- orthorhombic In₂ScYN₄ (Cmmm), neutral interstitial O, 32 atoms per supercell: DFT-HSE06 calculated maximum gap around the Fermi energy 1.342 eV, calculated energy gap between occupied and unoccupied states 1.342 eV
- monoclinic ZrHf₅N₄O₆ (Cm), neutral N monovacancy (site 1 of 4), 32 atoms per supercell: DFT-HSE06 calculated maximum gap around the Fermi energy 2.075 eV, calculated energy gap between occupied and unoccupied states 0.000 eV
- monoclinic YAcRb₂Se₄ (P2/m), Cl incorporated on the Se sublattice (next to 2 Ac, 3 Rb and 1 Y), 1-in-16 replacement: DFT-HSE06 calculated maximum gap around the Fermi energy 2.962 eV, calculated energy gap between occupied and unoccupied states 0.000 eV
- SnGe5Si2 (I-4), Pb substituting for Sn, 1 in 5: TASK calculated maximum gap around the Fermi energy 0.775 eV, calculated energy gap between occupied and unoccupied states 0.775 eV
- monoclinic Cu₃KSe₂ (C2/m), neutral Se monovacancy (6-fold site), 36 atoms per supercell: revPBE0 calculated maximum gap around the Fermi energy 2.150 eV, calculated energy gap between occupied and unoccupied states 2.150 eV
- orthorhombic Cu₂MgSiSe₄ (Pmn2₁), W incorporated on the Si sublattice, 1-in-4 replacement: r2SCAN0 calculated maximum gap around the Fermi energy 2.642 eV, calculated energy gap between occupied and unoccupied states 2.642 eV, total magnetic moment per cell 2 μ_B, largest atomic spin magnetic moment 1.330 μ_B
- full-Heusler AuBa₂Sb, neutral antisite Au on the Sb sublattice, 32 atoms per supercell: DFT-r2SCAN (remark: doubtful) calculated maximum gap around the Fermi energy 0.449 eV
- cubic perovskite SrCsF₃, S incorporated on the F sublattice, 1-in-21 replacement: RS-DDH (remark: doubtful) calculated maximum gap around the Fermi energy 4.603 eV